Relaxed structures from a DFT study of these cases:
- RuO4 adsorbed on a full inhibitor layer of benzenethiol (bound by PhSH → C6H5S* + ½ H2; 1.9 per nm²) on bare Ru(0001)
- the reaction RuO4 → RuO3* + O* at a full inhibitor layer of benzenethiol (bound by PhSH → C6H5S* + ½ H2; 1.9 per nm²) on bare Ru(0001)
- RuO4 adsorbed on a full inhibitor layer of benzenethiol (bound by PhSH → C6H5S* + ½ H2; 1.9 per nm²), less one molecule per cell, on bare Ru(0001)
- the reaction RuO4 → RuO3* + O* at a full inhibitor layer of benzenethiol (bound by PhSH → C6H5S* + ½ H2; 1.9 per nm²), less one molecule per cell, on bare Ru(0001)

They can include metastable forms and reference structures, such as a clean host or a free molecule. Learned potentials proposed many of the starting structures, and made any amorphous part.

A slab (C18H15O4Ru101S3), relaxed in r2SCAN+rVV10 with the first 50 atoms held:
141
Lattice="13.485 0 0 -6.7425 11.6784 0 0 0 22.5" pbc="T T F"
Ru 0 1.557 6
Ru 2.697 1.557 6
Ru 5.394 1.557 6
Ru 8.091 1.557 6
Ru 10.788 1.557 6
Ru -1.349 3.893 6
Ru 1.348 3.893 6
Ru 4.045 3.893 6
Ru 6.742 3.893 6
Ru 9.439 3.893 6
Ru -2.697 6.229 6
Ru 0 6.229 6
Ru 2.697 6.229 6
Ru 5.394 6.229 6
Ru 8.091 6.229 6
Ru -4.046 8.564 6
Ru -1.349 8.564 6
Ru 1.348 8.564 6
Ru 4.045 8.564 6
Ru 6.742 8.564 6
Ru -5.394 10.9 6
Ru -2.697 10.9 6
Ru 0 10.9 6
Ru 2.697 10.9 6
Ru 5.394 10.9 6
Ru 1.348 0.779 8.126
Ru 4.045 0.779 8.126
Ru 6.742 0.779 8.126
Ru 9.439 0.779 8.126
Ru 12.136 0.779 8.126
Ru 0 3.114 8.126
Ru 2.697 3.114 8.126
Ru 5.394 3.114 8.126
Ru 8.091 3.114 8.126
Ru 10.788 3.114 8.126
Ru -1.349 5.45 8.126
Ru 1.348 5.45 8.126
Ru 4.045 5.45 8.126
Ru 6.742 5.45 8.126
Ru 9.439 5.45 8.126
Ru -2.697 7.786 8.126
Ru 0 7.786 8.126
Ru 2.697 7.786 8.126
Ru 5.394 7.786 8.126
Ru 8.091 7.786 8.126
Ru -4.046 10.121 8.126
Ru -1.349 10.121 8.126
Ru 1.348 10.121 8.126
Ru 4.045 10.121 8.126
Ru 6.742 10.121 8.126
Ru 8.096 1.542 10.24
Ru -0.026 1.573 10.243
Ru 2.709 1.562 10.227
Ru 5.405 1.568 10.239
Ru 9.439 3.881 10.227
Ru -2.67 6.244 10.243
Ru 2.698 6.196 10.243
Ru 5.397 6.221 10.25
Ru 8.069 6.232 10.234
Ru 1.339 8.571 10.226
Ru 4.061 8.581 10.234
Ru 6.744 8.564 10.222
Ru -5.385 10.88 10.234
Ru -0.015 10.905 10.239
Ru 10.782 1.565 10.256
Ru -1.366 3.891 10.255
Ru 1.359 3.876 10.257
Ru 4.042 3.883 10.254
Ru 6.74 3.903 10.258
Ru 0.01 6.245 10.256
Ru -4.039 8.57 10.25
Ru -1.338 8.565 10.255
Ru -2.705 10.891 10.256
Ru 2.709 10.895 10.257
Ru 5.387 10.901 10.251
Ru 1.321 0.796 12.247
Ru 9.47 5.467 12.247
Ru 2.7 7.75 12.246
Ru 6.745 0.779 12.266
Ru 9.432 0.768 12.279
Ru -0.044 3.144 12.31
Ru 5.408 3.108 12.28
Ru 1.346 5.396 12.311
Ru -1.296 5.469 12.31
Ru 5.419 7.738 12.304
Ru 8.123 7.828 12.308
Ru -1.349 10.132 12.277
Ru 6.693 10.123 12.307
Ru 12.133 0.732 12.363
Ru 4.113 0.786 12.369
Ru 2.73 3.078 12.353
Ru 8.073 3.052 12.372
Ru 10.745 3.108 12.351
Ru 6.798 5.423 12.362
Ru 4.091 5.463 12.36
Ru -2.729 7.814 12.361
Ru 0.016 7.825 12.353
Ru 3.996 10.089 12.361
Ru -4.048 10.179 12.361
Ru 1.306 10.169 12.37
O 0.001 4.666 13.937
C 1.301 0.367 14.346
C 9.118 5.696 14.347
S 4.507 6.843 14.298
S -4.131 7.48 14.299
C 3.082 7.942 14.344
S 6.378 11.364 14.3
C 1.474 1.777 14.385
C 10.256 4.846 14.385
C 7.758 5.163 14.396
C 1.776 7.384 14.382
C 3.305 9.386 14.397
C -4.303 11.128 14.398
C 3.743 0.079 14.517
C 3.913 1.489 14.511
C 2.775 2.401 14.466
C 8.795 2.872 14.512
C 10.151 3.407 14.465
C 7.655 3.72 14.521
C 0.583 8.196 14.466
C 0.801 9.637 14.51
C 2.106 10.198 14.516
H -2.295 5.332 14.648
H 1.729 6.332 14.648
H 0.589 2.345 14.65
H 4.851 1.88 14.889
H 8.669 1.863 14.889
H 6.717 3.324 14.894
H 7.011 5.765 14.916
H 4.196 9.729 14.925
H -4.454 10.185 14.927
H -0.009 10.252 14.89
H -2.188 11.14 14.887
H 2.232 11.209 14.889
H 10.922 2.883 15.028
H 2.846 3.33 15.029
H -0.255 7.791 15.031
Ru 0.005 4.666 15.802
O -0.692 3.154 16.244
O 1.666 4.82 16.233
O -0.952 6.029 16.241

A slab (C18H15O4Ru101S3, net moment 1.7 μB), relaxed in r2SCAN+rVV10 with the first 50 atoms held:
141
Lattice="13.485 0 0 -6.7425 11.6784 0 0 0 22.5" pbc="T T F"
Ru 0 1.557 6
Ru 2.697 1.557 6
Ru 5.394 1.557 6
Ru 8.091 1.557 6
Ru 10.788 1.557 6
Ru -1.349 3.893 6
Ru 1.348 3.893 6
Ru 4.045 3.893 6
Ru 6.742 3.893 6
Ru 9.439 3.893 6
Ru -2.697 6.229 6
Ru 0 6.229 6
Ru 2.697 6.229 6
Ru 5.394 6.229 6
Ru 8.091 6.229 6
Ru -4.046 8.564 6
Ru -1.349 8.564 6
Ru 1.348 8.564 6
Ru 4.045 8.564 6
Ru 6.742 8.564 6
Ru -5.394 10.9 6
Ru -2.697 10.9 6
Ru 0 10.9 6
Ru 2.697 10.9 6
Ru 5.394 10.9 6
Ru 1.348 0.779 8.126
Ru 4.045 0.779 8.126
Ru 6.742 0.779 8.126
Ru 9.439 0.779 8.126
Ru 12.136 0.779 8.126
Ru 0 3.114 8.126
Ru 2.697 3.114 8.126
Ru 5.394 3.114 8.126
Ru 8.091 3.114 8.126
Ru 10.788 3.114 8.126
Ru -1.349 5.45 8.126
Ru 1.348 5.45 8.126
Ru 4.045 5.45 8.126
Ru 6.742 5.45 8.126
Ru 9.439 5.45 8.126
Ru -2.697 7.786 8.126
Ru 0 7.786 8.126
Ru 2.697 7.786 8.126
Ru 5.394 7.786 8.126
Ru 8.091 7.786 8.126
Ru -4.046 10.121 8.126
Ru -1.349 10.121 8.126
Ru 1.348 10.121 8.126
Ru 4.045 10.121 8.126
Ru 6.742 10.121 8.126
Ru 8.095 1.542 10.239
Ru -0.026 1.569 10.244
Ru 2.707 1.561 10.228
Ru 5.405 1.568 10.238
Ru 9.439 3.882 10.229
Ru -2.673 6.244 10.243
Ru 2.7 6.199 10.243
Ru 8.069 6.232 10.235
Ru 1.339 8.57 10.228
Ru 4.061 8.581 10.235
Ru 6.744 8.564 10.221
Ru -5.385 10.88 10.235
Ru -0.015 10.905 10.238
Ru 10.783 1.567 10.257
Ru -1.368 3.89 10.253
Ru 1.361 3.874 10.255
Ru 4.04 3.883 10.255
Ru 6.739 3.903 10.257
Ru 0.009 6.247 10.254
Ru 5.397 6.221 10.25
Ru -4.039 8.57 10.251
Ru -1.337 8.563 10.256
Ru -2.705 10.89 10.255
Ru 2.71 10.896 10.256
Ru 5.387 10.901 10.251
Ru 1.322 0.794 12.247
Ru 9.468 5.467 12.247
Ru 2.7 7.751 12.247
Ru 6.745 0.779 12.264
Ru 9.433 0.768 12.277
Ru 5.407 3.109 12.278
Ru -0.044 3.157 12.31
Ru 1.334 5.389 12.311
Ru -1.285 5.462 12.31
Ru 5.418 7.738 12.306
Ru 8.123 7.827 12.309
Ru -1.349 10.132 12.276
Ru 6.693 10.124 12.309
Ru 12.133 0.733 12.363
Ru 4.114 0.783 12.366
Ru 2.732 3.075 12.356
Ru 8.069 3.052 12.37
Ru 10.741 3.108 12.354
Ru 6.795 5.422 12.36
Ru 4.089 5.463 12.361
Ru -2.728 7.813 12.362
Ru 0.017 7.829 12.356
Ru 3.995 10.091 12.359
Ru -4.047 10.178 12.36
Ru 1.308 10.172 12.367
O 0.004 4.667 13.886
C 1.309 0.372 14.348
C 9.121 5.685 14.349
S 4.497 6.845 14.298
S -4.127 7.469 14.299
C 3.074 7.947 14.346
S 6.385 11.371 14.3
C 1.488 1.781 14.394
C 10.254 4.83 14.394
C 7.759 5.157 14.395
C 1.765 7.395 14.392
C 3.303 9.39 14.396
C -4.3 11.129 14.398
C 3.749 0.072 14.517
C 3.926 1.481 14.513
C 2.792 2.396 14.471
C 8.784 2.863 14.513
C 10.141 3.393 14.471
C 7.649 3.715 14.521
C 0.579 8.215 14.471
C 0.802 9.654 14.512
C 2.11 10.208 14.516
H 0.611 2.357 14.667
H -2.294 5.306 14.665
H 1.708 6.347 14.665
H 4.867 1.867 14.889
H 8.653 1.853 14.889
H 6.707 3.324 14.891
H 7.01 5.764 14.907
H 4.199 9.731 14.918
H -4.455 10.183 14.919
H -0.004 10.274 14.889
H -2.184 11.127 14.884
H 2.242 11.22 14.885
H 10.915 2.867 15.026
H 2.864 3.329 15.027
H -0.263 7.809 15.03
Ru 0.009 4.668 15.823
O -0.719 3.14 16.183
O 1.698 4.8 16.175
O -0.95 6.063 16.181

A slab (C18H15O4Ru101S3), relaxed in r2SCAN+rVV10 with the first 50 atoms held:
141
Lattice="13.485 0 0 -6.7425 11.6784 0 0 0 22.5" pbc="T T F"
Ru 0 1.557 6
Ru 2.697 1.557 6
Ru 5.394 1.557 6
Ru 8.091 1.557 6
Ru 10.788 1.557 6
Ru -1.349 3.893 6
Ru 1.348 3.893 6
Ru 4.045 3.893 6
Ru 6.742 3.893 6
Ru 9.439 3.893 6
Ru -2.697 6.229 6
Ru 0 6.229 6
Ru 2.697 6.229 6
Ru 5.394 6.229 6
Ru 8.091 6.229 6
Ru -4.046 8.564 6
Ru -1.349 8.564 6
Ru 1.348 8.564 6
Ru 4.045 8.564 6
Ru 6.742 8.564 6
Ru -5.394 10.9 6
Ru -2.697 10.9 6
Ru 0 10.9 6
Ru 2.697 10.9 6
Ru 5.394 10.9 6
Ru 1.348 0.779 8.126
Ru 4.045 0.779 8.126
Ru 6.742 0.779 8.126
Ru 9.439 0.779 8.126
Ru 12.136 0.779 8.126
Ru 0 3.114 8.126
Ru 2.697 3.114 8.126
Ru 5.394 3.114 8.126
Ru 8.091 3.114 8.126
Ru 10.788 3.114 8.126
Ru -1.349 5.45 8.126
Ru 1.348 5.45 8.126
Ru 4.045 5.45 8.126
Ru 6.742 5.45 8.126
Ru 9.439 5.45 8.126
Ru -2.697 7.786 8.126
Ru 0 7.786 8.126
Ru 2.697 7.786 8.126
Ru 5.394 7.786 8.126
Ru 8.091 7.786 8.126
Ru -4.046 10.121 8.126
Ru -1.349 10.121 8.126
Ru 1.348 10.121 8.126
Ru 4.045 10.121 8.126
Ru 6.742 10.121 8.126
Ru 2.701 1.543 10.238
Ru 0.005 1.554 10.239
Ru 5.405 1.564 10.248
Ru 4.049 3.901 10.211
Ru 9.438 3.873 10.214
Ru -2.69 6.221 10.227
Ru -0.013 6.248 10.226
Ru 8.07 6.231 10.23
Ru -1.347 8.581 10.248
Ru 1.346 8.564 10.249
Ru 4.062 8.575 10.235
Ru 6.743 8.564 10.232
Ru -5.384 10.893 10.241
Ru -2.695 10.899 10.228
Ru 8.107 1.548 10.254
Ru 10.791 1.551 10.265
Ru -1.345 3.887 10.262
Ru 1.344 3.909 10.267
Ru 6.741 3.896 10.267
Ru 2.701 6.219 10.284
Ru 5.377 6.228 10.259
Ru -4.057 8.572 10.253
Ru -0.009 10.895 10.257
Ru 2.691 10.899 10.253
Ru 5.392 10.901 10.265
Ru 9.433 5.438 12.231
Ru 1.407 0.816 12.332
Ru 6.741 0.795 12.264
Ru 9.448 0.765 12.29
Ru 12.206 0.766 12.334
Ru 5.41 3.106 12.274
Ru 10.805 3.115 12.332
Ru 2.751 3.151 12.269
Ru -1.383 5.443 12.297
Ru 6.742 5.427 12.303
Ru 5.418 7.721 12.297
Ru -2.759 7.777 12.302
Ru 2.691 7.809 12.339
Ru 8.114 7.777 12.316
Ru -0.051 7.855 12.327
Ru -1.367 10.1 12.281
Ru 6.71 10.13 12.295
Ru 4.126 0.803 12.394
Ru 0.007 3.102 12.376
Ru 8.079 3.068 12.388
Ru 1.356 5.476 12.408
Ru -4.02 10.086 12.408
Ru 1.278 10.142 12.404
Ru 4.055 10.166 12.412
Ru 4.044 5.464 12.53
O -0.117 6.307 13.541
O 3.472 4.017 13.938
O 0.139 3.421 14.31
C 8.117 4.794 14.337
C 9.396 5.458 14.35
S -4.048 7.248 14.285
S 6.465 11.42 14.306
C 10.599 4.676 14.418
S 4.646 6.865 14.365
C 3.453 8.202 14.403
C -5.253 11.593 14.394
C 2.16 1.148 14.466
C 3.613 1.175 14.51
C 9.241 2.612 14.496
C 10.537 3.246 14.504
C 8.037 3.373 14.542
C 2.051 8.058 14.472
C 1.22 9.254 14.501
C 4.058 9.512 14.496
C -4.516 10.348 14.495
C -3.095 10.376 14.484
C 1.799 10.553 14.512
C 3.249 10.673 14.513
C -2.389 11.646 14.477
Ru 1.665 4.394 14.604
H 7.235 5.4 14.58
H -1.958 5.166 14.701
H 9.188 1.58 14.824
H 1.611 2.009 14.822
H 1.62 7.132 14.822
H -1.366 11.655 14.838
H 4.076 2.081 14.881
H 11.384 2.721 14.929
H 0.208 9.133 14.876
H -5.037 9.494 14.909
H -2.569 9.503 14.856
H 5.06 9.557 14.9
H 1.219 11.375 14.92
H 3.696 11.579 14.911
H 7.134 2.95 14.967
O 1.92 5.391 15.952

A slab (C12H10O4Ru101S2), relaxed in r2SCAN+rVV10 with the first 50 atoms held:
129
Lattice="13.485 0 0 -6.7425 11.6784 0 0 0 22.5" pbc="T T F"
Ru 0 1.557 6
Ru 2.697 1.557 6
Ru 5.394 1.557 6
Ru 8.091 1.557 6
Ru 10.788 1.557 6
Ru -1.349 3.893 6
Ru 1.348 3.893 6
Ru 4.045 3.893 6
Ru 6.742 3.893 6
Ru 9.439 3.893 6
Ru -2.697 6.229 6
Ru 0 6.229 6
Ru 2.697 6.229 6
Ru 5.394 6.229 6
Ru 8.091 6.229 6
Ru -4.046 8.564 6
Ru -1.349 8.564 6
Ru 1.348 8.564 6
Ru 4.045 8.564 6
Ru 6.742 8.564 6
Ru -5.394 10.9 6
Ru -2.697 10.9 6
Ru 0 10.9 6
Ru 2.697 10.9 6
Ru 5.394 10.9 6
Ru 1.348 0.779 8.126
Ru 4.045 0.779 8.126
Ru 6.742 0.779 8.126
Ru 9.439 0.779 8.126
Ru 12.136 0.779 8.126
Ru 0 3.114 8.126
Ru 2.697 3.114 8.126
Ru 5.394 3.114 8.126
Ru 8.091 3.114 8.126
Ru 10.788 3.114 8.126
Ru -1.349 5.45 8.126
Ru 1.348 5.45 8.126
Ru 4.045 5.45 8.126
Ru 6.742 5.45 8.126
Ru 9.439 5.45 8.126
Ru -2.697 7.786 8.126
Ru 0 7.786 8.126
Ru 2.697 7.786 8.126
Ru 5.394 7.786 8.126
Ru 8.091 7.786 8.126
Ru -4.046 10.121 8.126
Ru -1.349 10.121 8.126
Ru 1.348 10.121 8.126
Ru 4.045 10.121 8.126
Ru 6.742 10.121 8.126
Ru -0.017 1.571 10.231
Ru 2.713 1.564 10.221
Ru 10.787 1.555 10.238
Ru 4.056 3.883 10.247
Ru 9.44 3.898 10.225
Ru 2.7 6.206 10.231
Ru 8.086 6.236 10.241
Ru -1.339 8.571 10.237
Ru 1.345 8.576 10.215
Ru 4.067 8.571 10.23
Ru 6.747 8.559 10.24
Ru -5.393 10.88 10.237
Ru -0.003 10.907 10.238
Ru 5.402 1.566 10.257
Ru 8.096 1.562 10.254
Ru -1.376 3.889 10.287
Ru 1.358 3.887 10.279
Ru 6.75 3.893 10.268
Ru -2.688 6.229 10.26
Ru 0 6.232 10.267
Ru 5.392 6.234 10.261
Ru -4.047 8.56 10.265
Ru -2.693 10.902 10.271
Ru 2.696 10.901 10.262
Ru 5.405 10.896 10.262
Ru 12.131 0.7 12.333
Ru 1.34 0.772 12.256
Ru 6.779 0.807 12.293
Ru 9.422 0.79 12.285
Ru 2.712 3.136 12.349
Ru 5.458 3.123 12.303
Ru 8.099 3.12 12.3
Ru 0.006 3.154 12.309
Ru 1.355 5.437 12.301
Ru 6.745 5.405 12.297
Ru 5.426 7.734 12.342
Ru 8.14 7.742 12.339
Ru -0.006 7.797 12.322
Ru 2.72 7.779 12.254
Ru -4.019 10.126 12.309
Ru -1.354 10.114 12.283
Ru 4.041 10.129 12.304
Ru 6.72 10.121 12.337
Ru 4.084 0.767 12.354
Ru 10.811 3.024 12.398
Ru -1.298 5.466 12.384
Ru 4.099 5.468 12.353
Ru 9.405 5.502 12.424
Ru -2.742 7.827 12.351
Ru 1.34 10.161 12.371
O -4.02 7.074 13.724
O 11.414 2.874 14.252
O -1.536 5.586 14.34
S 4.381 6.803 14.314
C 1.55 7.099 14.323
C 2.875 9.184 14.337
S 6.436 11.461 14.303
C -4.229 11.66 14.32
C 1.26 0.691 14.356
C 1.279 2.127 14.366
C 2.835 7.745 14.352
C 3.765 0.686 14.496
C 3.755 2.119 14.49
C 2.522 2.852 14.499
Ru 10.513 4.468 14.537
C 0.328 7.855 14.469
C 0.411 9.289 14.499
C 1.669 9.961 14.517
H 0.346 2.64 14.622
H 1.506 6.027 14.555
H 3.833 9.661 14.585
H -4.253 10.586 14.56
H 4.656 2.637 14.811
H -0.468 9.834 14.831
H -0.534 7.359 14.899
H 4.598 0.168 14.954
H 2.511 3.832 14.961
H 1.749 10.95 14.95
O 9.265 4.542 15.659

A slab (C12H10O4Ru101S2), relaxed in r2SCAN+rVV10 with the first 50 atoms held:
129
Lattice="13.485 0 0 -6.7425 11.6784 0 0 0 22.5" pbc="T T F"
Ru 0 1.557 6
Ru 2.697 1.557 6
Ru 5.394 1.557 6
Ru 8.091 1.557 6
Ru 10.788 1.557 6
Ru -1.349 3.893 6
Ru 1.348 3.893 6
Ru 4.045 3.893 6
Ru 6.742 3.893 6
Ru 9.439 3.893 6
Ru -2.697 6.229 6
Ru 0 6.229 6
Ru 2.697 6.229 6
Ru 5.394 6.229 6
Ru 8.091 6.229 6
Ru -4.046 8.564 6
Ru -1.349 8.564 6
Ru 1.348 8.564 6
Ru 4.045 8.564 6
Ru 6.742 8.564 6
Ru -5.394 10.9 6
Ru -2.697 10.9 6
Ru 0 10.9 6
Ru 2.697 10.9 6
Ru 5.394 10.9 6
Ru 1.348 0.779 8.126
Ru 4.045 0.779 8.126
Ru 6.742 0.779 8.126
Ru 9.439 0.779 8.126
Ru 12.136 0.779 8.126
Ru 0 3.114 8.126
Ru 2.697 3.114 8.126
Ru 5.394 3.114 8.126
Ru 8.091 3.114 8.126
Ru 10.788 3.114 8.126
Ru -1.349 5.45 8.126
Ru 1.348 5.45 8.126
Ru 4.045 5.45 8.126
Ru 6.742 5.45 8.126
Ru 9.439 5.45 8.126
Ru -2.697 7.786 8.126
Ru 0 7.786 8.126
Ru 2.697 7.786 8.126
Ru 5.394 7.786 8.126
Ru 8.091 7.786 8.126
Ru -4.046 10.121 8.126
Ru -1.349 10.121 8.126
Ru 1.348 10.121 8.126
Ru 4.045 10.121 8.126
Ru 6.742 10.121 8.126
Ru -0.008 1.57 10.237
Ru 2.71 1.564 10.224
Ru 10.785 1.563 10.246
Ru 6.73 3.903 10.232
Ru -2.687 6.24 10.243
Ru 2.69 6.215 10.217
Ru 1.334 8.566 10.212
Ru 4.069 8.577 10.236
Ru 6.753 8.559 10.237
Ru -5.389 10.88 10.235
Ru 0.002 10.902 10.239
Ru 5.41 1.566 10.284
Ru 8.093 1.565 10.266
Ru -1.356 3.892 10.271
Ru 1.351 3.892 10.265
Ru 4.05 3.881 10.256
Ru 9.435 3.894 10.262
Ru 0.001 6.229 10.256
Ru 5.406 6.243 10.264
Ru 8.09 6.234 10.259
Ru -4.051 8.557 10.266
Ru -1.354 8.572 10.253
Ru -2.692 10.905 10.274
Ru 2.699 10.914 10.265
Ru 5.404 10.895 10.257
Ru 2.707 7.788 12.245
Ru 12.171 0.747 12.33
Ru 1.348 0.768 12.259
Ru 2.708 3.138 12.347
Ru 5.349 3.113 12.342
Ru 10.791 3.146 12.306
Ru -0.026 3.163 12.308
Ru -1.37 5.423 12.294
Ru 1.331 5.435 12.308
Ru 4.039 5.499 12.316
Ru 9.505 5.488 12.299
Ru -2.736 7.793 12.301
Ru 8.099 7.764 12.304
Ru -4.019 10.068 12.317
Ru -1.361 10.105 12.293
Ru 1.345 10.106 12.309
Ru 4.063 10.113 12.291
Ru 6.748 0.748 12.393
Ru 9.533 0.747 12.373
Ru 4.077 0.779 12.351
Ru 8.159 3.129 12.356
Ru 6.774 5.517 12.352
Ru 5.415 7.734 12.369
Ru -0.041 7.771 12.367
Ru 6.719 10.128 12.353
O 6.726 3.94 13.508
O 9.71 0.545 14.335
S 4.334 6.806 14.31
C 1.518 6.914 14.326
C 2.745 7.67 14.348
C 2.66 9.104 14.337
S 6.445 11.503 14.298
C -4.221 11.651 14.332
C 1.282 0.703 14.358
O 6.864 1.03 14.357
C 1.332 2.14 14.353
C 3.783 0.649 14.511
C 3.804 2.074 14.525
C 2.587 2.837 14.506
C 0.242 7.561 14.516
C 0.187 8.983 14.481
C 1.388 9.776 14.458
Ru 8.486 1.876 14.57
H 0.406 2.679 14.585
H 1.579 5.842 14.556
H 3.56 9.678 14.585
H -4.267 10.575 14.553
H -0.731 9.47 14.806
H 4.632 0.114 14.919
H 4.717 2.562 14.854
H -0.581 6.991 14.932
H 1.362 10.758 14.908
H 2.594 3.818 14.967
O 8.784 3.16 15.614

A slab (C12H10O4Ru101S2), relaxed in r2SCAN+rVV10 with the first 50 atoms held:
129
Lattice="13.485 0 0 -6.7425 11.6784 0 0 0 22.5" pbc="T T F"
Ru 0 1.557 6
Ru 2.697 1.557 6
Ru 5.394 1.557 6
Ru 8.091 1.557 6
Ru 10.788 1.557 6
Ru -1.349 3.893 6
Ru 1.348 3.893 6
Ru 4.045 3.893 6
Ru 6.742 3.893 6
Ru 9.439 3.893 6
Ru -2.697 6.229 6
Ru 0 6.229 6
Ru 2.697 6.229 6
Ru 5.394 6.229 6
Ru 8.091 6.229 6
Ru -4.046 8.564 6
Ru -1.349 8.564 6
Ru 1.348 8.564 6
Ru 4.045 8.564 6
Ru 6.742 8.564 6
Ru -5.394 10.9 6
Ru -2.697 10.9 6
Ru 0 10.9 6
Ru 2.697 10.9 6
Ru 5.394 10.9 6
Ru 1.348 0.779 8.126
Ru 4.045 0.779 8.126
Ru 6.742 0.779 8.126
Ru 9.439 0.779 8.126
Ru 12.136 0.779 8.126
Ru 0 3.114 8.126
Ru 2.697 3.114 8.126
Ru 5.394 3.114 8.126
Ru 8.091 3.114 8.126
Ru 10.788 3.114 8.126
Ru -1.349 5.45 8.126
Ru 1.348 5.45 8.126
Ru 4.045 5.45 8.126
Ru 6.742 5.45 8.126
Ru 9.439 5.45 8.126
Ru -2.697 7.786 8.126
Ru 0 7.786 8.126
Ru 2.697 7.786 8.126
Ru 5.394 7.786 8.126
Ru 8.091 7.786 8.126
Ru -4.046 10.121 8.126
Ru -1.349 10.121 8.126
Ru 1.348 10.121 8.126
Ru 4.045 10.121 8.126
Ru 6.742 10.121 8.126
Ru -0.019 1.571 10.236
Ru 2.71 1.566 10.225
Ru 4.052 3.881 10.247
Ru -2.7 6.235 10.24
Ru 2.698 6.207 10.222
Ru 8.101 6.229 10.245
Ru -4.048 8.556 10.249
Ru 1.339 8.573 10.215
Ru 4.066 8.575 10.236
Ru -5.392 10.881 10.238
Ru -0.006 10.905 10.245
Ru 5.399 1.568 10.259
Ru 8.093 1.554 10.257
Ru 10.783 1.564 10.251
Ru -1.353 3.89 10.259
Ru 1.358 3.887 10.27
Ru 6.742 3.892 10.263
Ru 9.444 3.898 10.258
Ru 0.007 6.23 10.261
Ru 5.395 6.23 10.258
Ru -1.35 8.567 10.261
Ru 6.752 8.561 10.256
Ru -2.697 10.903 10.273
Ru 2.699 10.903 10.256
Ru 5.398 10.905 10.272
Ru 2.709 7.776 12.248
Ru 1.339 0.772 12.256
Ru 6.77 0.802 12.297
Ru 9.436 0.809 12.291
Ru 5.446 3.124 12.306
Ru 8.087 3.082 12.297
Ru 10.803 3.09 12.299
Ru -0.039 3.163 12.316
Ru -1.339 5.419 12.276
Ru 1.332 5.431 12.307
Ru 6.755 5.416 12.282
Ru 4.095 5.468 12.347
Ru 5.385 7.749 12.329
Ru 0.001 7.775 12.33
Ru -4.026 10.105 12.294
Ru -1.335 10.146 12.289
Ru 4.036 10.141 12.305
Ru 1.352 10.153 12.349
Ru 6.694 10.151 12.338
Ru 12.119 0.75 12.372
Ru 4.081 0.767 12.362
Ru 2.704 3.139 12.351
Ru 9.451 5.421 12.358
Ru -2.693 7.806 12.359
Ru 8.071 7.8 12.352
C 1.298 2.15 14.335
O 9.45 5.35 14.305
S 4.369 6.82 14.308
C 1.547 7.002 14.321
C 2.797 7.714 14.347
O 7.965 7.809 14.297
O -2.7 7.915 14.312
C 2.764 9.153 14.344
S 6.423 11.502 14.31
C 1.258 0.712 14.356
C -4.243 11.664 14.35
C 3.758 0.675 14.511
C 3.77 2.106 14.489
C 2.547 2.86 14.491
C 0.292 7.692 14.482
C 0.291 9.122 14.48
C 1.517 9.868 14.497
H 0.369 2.683 14.573
H 1.569 5.929 14.554
H 3.693 9.679 14.596
H -4.282 10.595 14.593
H 4.677 2.614 14.812
H -0.626 9.616 14.797
H -0.562 7.17 14.895
H 4.591 0.147 14.959
H 2.546 3.833 14.968
H 1.535 10.851 14.952
Ru 9.396 6.999 15.123
O 9.422 6.999 16.803
